Relaxed structures from a DFT study of In on P's site near the interface of Al2O3 on In-terminated InP(001)

They can include metastable forms and reference structures, such as a clean host or a free molecule. Learned potentials proposed many of the starting structures, and made any amorphous part.

A periodic cell (Al58H2In57O98P47, charge +2), relaxed in HSE06:
262
Lattice="11.8136 0 0 0 11.8136 0 0.3338 0.4991 31.6408" pbc="T T T"
In 6.458 5.624 0.008
O 7.54 10.626 0.008
In 9.001 3.048 0.199
In 2.701 3.237 0.195
In 11.613 6.235 0.157
In 5.97 0.087 0.335
In 8.831 9.157 0.607
In 2.914 9.167 0.933
P 4.51 4.69 1.502
P 7.387 1.745 1.685
P 10.31 4.65 1.701
P 7.309 7.44 1.719
P 10.512 10.777 1.674
P 1.482 1.674 1.804
P 1.404 7.446 1.815
P 4.525 10.684 2.028
In 8.928 0.254 3.132
In 0.035 3.234 3.144
In 5.848 3.227 3.097
In 3.141 6.106 3.125
In 11.812 9.196 3.127
In 8.872 6.115 3.187
In 5.984 8.998 3.263
In 2.934 0.331 3.365
P 1.621 4.657 4.582
P 10.346 7.699 4.566
P 4.499 1.772 4.75
P 10.4 1.767 4.731
P 7.359 4.665 4.693
P 4.452 7.603 4.739
P 1.49 10.555 4.739
P 7.471 10.564 4.668
In 8.505 2.833 5.94
In 0.167 6.311 5.879
In 5.911 0.154 6.141
In 8.932 9.095 6.15
In 11.825 0.207 6.204
In 2.968 3.211 6.191
In 5.887 6.103 6.206
In 2.979 9.097 6.193
In 10.669 4.588 7.524
P 1.519 7.613 7.64
P 7.426 7.593 7.631
P 7.341 1.598 7.75
P 1.477 1.713 7.681
P 4.435 4.646 7.697
P 4.457 10.55 7.675
P 10.36 10.544 7.679
In 2.942 6.112 9.139
In 11.853 9.069 9.118
In 2.974 0.203 9.174
In 5.874 3.159 9.163
In 5.901 9.058 9.171
In 8.883 11.948 9.191
In 8.625 6.32 9.439
In 11.836 2.883 9.452
P 4.439 1.679 10.649
P 1.458 4.638 10.632
P 4.45 7.538 10.631
P 1.481 10.532 10.633
P 7.367 4.582 10.692
P 10.415 7.58 10.653
P 7.392 10.497 10.654
P 10.295 1.508 10.813
In 5.952 0.221 12.126
In 2.958 3.16 12.119
In 2.951 9.023 12.077
In 8.905 3.16 12.186
In 5.908 6.113 12.2
In 11.844 6.081 12.203
In 8.874 9.045 12.157
In 11.861 11.907 12.265
P 4.437 10.507 13.483
P 1.475 1.733 13.606
P 7.413 1.713 13.603
P 4.433 4.606 13.61
P 7.462 7.539 13.648
P 1.496 7.605 13.633
P 10.374 4.611 13.665
P 10.317 10.463 13.679
In 3.021 12.028 14.94
In 5.971 9.148 14.987
In 8.892 0.256 15.103
In 5.911 3.143 15.112
In 2.975 6.092 15.08
In 11.831 3.159 15.21
In 8.923 6.045 15.206
In 11.76 8.973 15.18
P 4.588 7.566 16.441
P 1.391 10.718 16.385
P 4.614 1.441 16.473
P 7.262 10.731 16.486
P 1.543 4.677 16.61
P 10.387 1.618 16.661
P 7.393 4.559 16.651
P 10.462 7.411 16.766
In 2.953 9.096 17.466
In 8.803 9.095 17.578
In 3.032 2.918 17.68
In 6.299 6.432 17.985
In 0.315 0.424 18.207
In 8.817 2.961 18.172
O 1.458 7.944 18.362
In 6.032 0.328 18.494
In 0.457 6.156 18.487
O 7.262 8.109 18.616
O 1.483 2.028 18.787
O 7.759 1.383 19.147
O 4.418 3.314 19.157
H 9.604 4.06 19.244
O 2.663 10.128 19.302
O 8.609 10.217 19.375
O 4.291 0.676 19.749
O 3.368 5.995 19.672
Al 1.282 8.986 19.758
O 5.618 10.259 19.813
O 0.683 4.598 19.916
Al 7.116 9.294 19.943
Al 4.568 4.813 20.009
O 6.048 5.812 19.971
O 11.39 9.338 20.005
O 11.508 11.783 20.109
Al 1.095 2.915 20.252
Al 3.946 10.843 20.325
Al 10.076 10.655 20.352
O 11.705 6.945 20.635
Al 4.35 2.224 20.751
Al 7.939 1.408 20.965
O 11.373 2.468 20.991
O 6.224 2.163 21.118
Al 3.065 6.808 21.147
O 2.243 8.324 21.099
O 2.573 2.939 21.233
O 9.497 0.444 21.345
Al 0.425 5.497 21.405
O 7.129 8.23 21.404
Al 6.176 6.707 21.541
Al 10.933 8.337 21.514
O 4.735 4.004 21.588
O 9.535 9.55 21.639
O 8.504 3.059 21.674
Al 11.33 0.813 21.822
O 3.147 10.652 21.977
Al 10.227 3.26 22.121
Al 6.665 3.666 22.111
O 2.088 5.652 22.133
O 4.519 6.923 22.141
O 7.274 11.945 22.14
O 4.245 1.16 22.334
O 10.901 4.884 22.397
O 1.205 0.908 22.542
O 6.908 5.432 22.541
Al 3.04 4.081 22.601
O 9.825 7.382 22.646
Al 2.13 9.262 22.618
Al 8.435 8.567 22.71
O 0.315 9.059 22.679
Al 5.923 1.073 22.796
Al 8.913 11.504 23.024
Al 2.816 12.137 22.992
O 10.806 11.465 23.227
O 10.934 2.28 23.422
O 6.476 2.675 23.558
Al 10.243 6.019 23.648
O 1.574 3.734 23.766
O 2.86 8.117 23.784
O 4.126 4.785 23.85
O 8.498 9.972 23.894
Al 0.998 2.044 23.951
Al 3.786 6.585 23.953
Al 11.748 10.228 23.976
O 7.561 7.696 24.06
O 8.771 1.108 24.166
Al 7.284 5.981 24.22
O 1.766 10.354 24.215
O 8.933 5.17 24.436
O 2.742 1.275 24.519
O 6.091 0.445 24.558
O 11.711 6.37 24.585
Al 7.271 1.744 24.796
Al 1.159 5.104 24.878
O 5.233 6.819 24.941
Al 10.244 1.629 25.09
Al 2.389 9.007 25.24
Al 8.15 8.949 25.335
O 12.022 1.444 25.41
Al 5 4.724 25.396
O 6.767 4.792 25.421
O 2.606 5.937 25.398
O 10.981 9.56 25.409
O 6.331 9.589 25.651
O 9.435 7.57 25.771
Al 8.48 4.111 25.896
Al 11.371 7.779 25.871
Al 3.623 1.517 26.036
O 10.164 3.31 25.953
Al 5.986 11.279 26.016
O 4.527 3.103 26.121
Al 5.39 8.17 26.096
O 7.759 2.489 26.265
O 3.725 8.822 26.35
O 1.251 8.335 26.37
O 9.698 0.449 26.493
O 1.002 4.321 26.472
O 4.5 11.922 26.71
O 8.617 9.688 26.949
Al 10.279 10.508 26.889
Al 0.695 1.018 27.01
Al 2.616 5.138 27.133
O 4.509 5.428 27.08
Al 11.363 3.609 27.232
O 11.139 6.535 27.181
Al 9.383 6.601 27.235
O 12.05 11.202 27.223
O 2.328 1.544 27.285
O 6.599 7.535 27.323
O 8.684 5.012 27.441
O 6.846 12.082 27.376
Al 8.372 1.219 27.569
Al 2.618 8.165 27.749
Al 4.795 3.744 27.877
O 11.47 2.023 28.055
O 1.992 6.488 28.116
Al 5.589 6.374 28.311
Al 7.836 8.765 28.325
O 3.05 3.879 28.385
O 10.889 9.382 28.39
Al 5.308 0.514 28.469
Al 0.339 6.137 28.525
O 4.241 7.723 28.519
O 4.833 2.188 28.601
O 6.215 4.643 28.624
O 8.718 2.627 28.748
O 8.957 7.391 28.703
O 11.651 4.46 28.811
O 2.005 9.598 28.833
Al 0.397 10.428 28.768
Al 3.015 2.022 28.903
Al 7.937 4.199 28.898
O 6.457 9.728 28.991
O 9.036 12.03 29.025
O 3.637 12.038 29.276
Al 10.422 1.289 29.363
Al 5.266 8.614 29.644
Al 10.183 8.334 29.691
O 11.614 7.109 29.804
O 11.665 11.778 29.846
O 8.725 9.47 29.876
Al 3.023 10.585 29.922
Al 7.759 11.007 29.85
O 6.336 12.174 29.944
O 6.082 7.069 29.993
O 1.712 2.206 30.141
Al 0.497 3.499 30.155
O 8.124 4.76 30.623
O 10.849 2.497 30.729
O 4.199 9.49 30.684
H 4.279 2.947 30.899
O 1.237 4.72 31.212
O 2.081 10.905 31.369
O 10.498 8.334 31.479
In 0.756 0.672 31.614

A periodic cell (Al58H2In57O98P47, charge +3, net moment 1 μB), relaxed in HSE06:
262
Lattice="11.8136 0 0 0 11.8136 0 0.3338 0.4991 31.6408" pbc="T T T"
O 7.535 10.639 0.017
In 11.618 6.219 0.143
In 8.999 3.033 0.181
In 2.686 3.196 0.156
In 5.944 0.083 0.32
In 8.817 9.144 0.575
In 2.898 9.154 0.926
P 4.477 4.682 1.458
P 7.376 1.742 1.672
P 10.3 4.641 1.688
P 7.307 7.428 1.715
P 10.515 10.737 1.707
P 1.474 1.646 1.803
P 1.392 7.426 1.82
P 4.516 10.667 2.022
In 5.801 3.218 3.045
In 8.875 0.203 3.089
In 0.035 3.229 3.094
In 3.162 6.111 3.098
In 8.857 6.086 3.174
In 11.785 9.127 3.163
In 5.979 8.986 3.25
In 2.917 0.296 3.359
P 1.642 4.623 4.572
P 7.283 4.664 4.637
P 10.322 7.608 4.638
P 4.506 1.735 4.719
P 4.439 7.601 4.738
P 1.47 10.522 4.737
P 7.466 10.544 4.679
P 10.404 1.833 4.804
In 8.299 2.78 5.866
In 0.238 6.297 5.902
In 5.877 0.111 6.146
In 11.827 0.161 6.217
In 3.035 3.188 6.176
In 5.875 6.108 6.208
In 2.947 9.066 6.2
In 8.921 9.083 6.172
In 11.071 3.745 6.832
P 7.399 7.609 7.632
P 1.521 1.694 7.655
P 4.44 4.646 7.7
P 1.493 7.58 7.682
P 4.425 10.518 7.677
P 10.353 10.533 7.69
P 7.295 1.561 7.759
In 8.891 0.146 9.196
In 3.006 0.183 9.206
In 5.875 3.167 9.179
In 2.97 6.111 9.166
In 5.902 9.071 9.181
In 11.838 9.073 9.152
In 8.62 6.392 9.445
In 0.153 2.917 9.476
P 4.46 7.554 10.642
P 1.478 10.543 10.639
P 4.442 1.693 10.662
P 7.401 4.598 10.66
P 1.488 4.673 10.668
P 10.412 7.599 10.681
P 7.397 10.517 10.656
P 10.314 1.578 10.754
In 5.961 0.234 12.142
In 2.955 9.035 12.094
In 2.973 3.175 12.154
In 8.916 3.186 12.19
In 5.934 6.122 12.197
In 11.838 6.101 12.235
In 8.877 9.071 12.177
In 11.856 11.95 12.252
P 4.442 10.521 13.487
P 1.475 1.749 13.612
P 7.425 1.734 13.598
P 4.456 4.627 13.612
P 1.5 7.623 13.642
P 10.377 4.622 13.678
P 7.467 7.555 13.652
P 10.323 10.504 13.671
In 3.025 12.042 14.948
In 5.976 9.162 14.997
In 8.896 0.278 15.116
In 5.924 3.16 15.123
In 2.987 6.109 15.088
In 11.835 3.172 15.23
In 8.928 6.066 15.22
In 11.762 9.004 15.183
P 4.594 7.581 16.448
P 1.398 10.733 16.39
P 4.623 1.454 16.471
P 7.268 10.747 16.488
P 1.555 4.689 16.612
P 10.392 1.632 16.673
P 7.403 4.574 16.658
P 10.472 7.434 16.764
In 2.958 9.109 17.476
In 8.808 9.11 17.586
In 3.039 2.925 17.685
In 6.304 6.444 17.993
In 0.321 0.431 18.218
In 8.823 2.974 18.189
O 1.459 7.959 18.361
In 6.036 0.338 18.505
In 0.474 6.165 18.496
O 7.264 8.123 18.616
O 1.486 2.039 18.786
O 7.764 1.393 19.151
O 4.423 3.323 19.158
H 9.607 4.082 19.251
O 2.66 10.142 19.306
O 8.608 10.23 19.38
O 4.29 0.687 19.748
O 3.366 6.003 19.673
Al 1.28 8.995 19.763
O 5.618 10.272 19.813
O 0.686 4.605 19.917
Al 7.116 9.304 19.948
Al 4.569 4.822 20.012
O 6.048 5.823 19.974
O 11.386 9.344 20.004
O 11.511 11.789 20.116
Al 1.096 2.922 20.255
Al 3.946 10.853 20.328
Al 10.076 10.664 20.357
O 11.711 6.953 20.635
Al 4.351 2.233 20.754
Al 7.942 1.414 20.971
O 11.374 2.475 20.991
O 6.225 2.167 21.121
Al 3.066 6.816 21.149
O 2.245 8.332 21.099
O 2.575 2.947 21.233
O 9.5 0.451 21.35
Al 0.428 5.505 21.407
O 7.13 8.239 21.406
Al 6.178 6.716 21.545
Al 10.932 8.344 21.515
O 4.738 4.011 21.589
O 9.536 9.559 21.644
O 8.505 3.066 21.676
Al 11.33 0.821 21.827
O 3.147 10.658 21.98
Al 10.228 3.267 22.121
Al 6.666 3.672 22.112
O 2.091 5.659 22.136
O 4.52 6.93 22.145
O 7.275 11.951 22.144
O 4.245 1.166 22.334
O 10.904 4.89 22.397
O 1.205 0.915 22.545
O 6.911 5.438 22.542
Al 3.041 4.088 22.603
O 9.826 7.388 22.647
Al 2.131 9.268 22.62
Al 8.435 8.573 22.713
O 0.316 9.068 22.678
Al 5.923 1.08 22.795
Al 8.912 11.509 23.029
Al 2.816 12.144 22.992
O 10.804 11.475 23.238
O 10.933 2.285 23.422
O 6.476 2.682 23.56
Al 10.247 6.023 23.646
O 1.575 3.741 23.769
O 2.858 8.121 23.787
O 4.126 4.791 23.852
O 8.497 9.977 23.899
Al 1 2.051 23.952
Al 3.787 6.591 23.952
Al 11.748 10.233 23.977
O 7.559 7.7 24.062
O 8.766 1.113 24.173
Al 7.293 5.982 24.219
O 1.765 10.359 24.22
O 8.939 5.173 24.439
O 2.741 1.281 24.519
O 6.086 0.453 24.56
O 11.713 6.375 24.587
Al 7.266 1.752 24.8
Al 1.162 5.11 24.881
O 5.228 6.818 24.951
Al 10.245 1.63 25.084
Al 2.387 9.012 25.242
Al 8.148 8.952 25.337
O 12.023 1.454 25.414
Al 5.002 4.737 25.396
O 6.771 4.798 25.423
O 2.61 5.939 25.407
O 10.981 9.563 25.412
O 6.33 9.592 25.656
O 9.431 7.576 25.776
Al 8.481 4.112 25.895
Al 11.37 7.782 25.869
Al 3.624 1.523 26.031
O 10.161 3.307 25.956
Al 5.982 11.281 26.011
O 4.526 3.111 26.125
Al 5.387 8.173 26.098
O 7.753 2.492 26.277
O 1.251 8.337 26.374
O 3.723 8.829 26.354
O 9.701 0.451 26.497
O 1.003 4.326 26.478
O 4.499 11.927 26.712
Al 10.279 10.509 26.888
Al 0.697 1.02 27.009
O 8.616 9.69 26.957
Al 2.619 5.139 27.136
O 4.511 5.429 27.09
Al 11.363 3.608 27.226
O 11.137 6.539 27.179
Al 9.382 6.602 27.236
O 12.048 11.205 27.228
O 2.33 1.547 27.285
O 6.599 7.54 27.329
O 8.688 5.01 27.443
O 6.843 12.078 27.376
Al 8.369 1.212 27.562
Al 2.616 8.165 27.746
Al 4.799 3.744 27.877
O 11.482 2.028 28.066
O 1.994 6.487 28.122
Al 5.59 6.373 28.309
Al 7.836 8.761 28.323
O 3.054 3.88 28.399
O 10.887 9.382 28.396
Al 5.305 0.514 28.46
Al 0.339 6.135 28.514
O 4.241 7.726 28.52
O 4.836 2.189 28.606
O 6.222 4.639 28.628
O 8.957 7.392 28.708
O 8.743 2.619 28.757
O 11.642 4.461 28.81
O 2.001 9.598 28.837
Al 0.394 10.428 28.769
Al 3.019 2.02 28.896
Al 7.943 4.191 28.89
O 6.468 9.724 29.008
O 9.027 12.022 29.024
O 3.635 12.038 29.278
Al 10.402 1.299 29.35
Al 5.266 8.613 29.645
Al 10.19 8.329 29.691
O 11.613 7.1 29.801
O 11.651 11.778 29.85
O 8.733 9.467 29.904
Al 3.021 10.583 29.919
Al 7.755 11.005 29.851
O 6.33 12.17 29.939
O 6.078 7.066 29.995
Al 0.49 3.491 30.138
O 1.725 2.212 30.153
O 8.124 4.75 30.622
O 10.852 2.486 30.734
O 4.197 9.489 30.688
H 4.311 2.858 30.962
O 1.226 4.704 31.215
O 2.076 10.9 31.369
O 10.514 8.329 31.487
In 0.748 0.665 31.6
In 6.791 6.112 31.634
